First-principles data

At the PET-OMat-S (machine-learned potential) level, PtSiP2 in P-4m2, tetragonal shows an elastic constant C44 of 37.30 GPa, a Poisson's ratio (Hill average) of 0.382, a longitudinal speed of sound in a polycrystal of 4.926 km/s, a transverse speed of sound in a polycrystal of 2.156 km/s and an elastic Debye temperature of 273.3 K.